DFT results

When Te on As's site next to a vacancy of Ga in zinc-blende GaAs [F-43m] (charge 0, spin 1, about C3v symmetry, nucleus: As with 4 Ga at 2.45 to 2.48 Å, 4.12 Å from the atom with the most spin, mean of 6 alike) is calculated with HSE (remark: the ground state is unsure; probably depends on the cell's size; the isotropic part lacks core polarization; in a test radical the isotropic part was over 25% off the all-electron value), the A_iso(⁷⁵As) is 6.39 MHz and the ⁷⁵As dipolar hyperfine coupling A_dip (A∥ = A_iso + 2A_dip) is 8.85 MHz.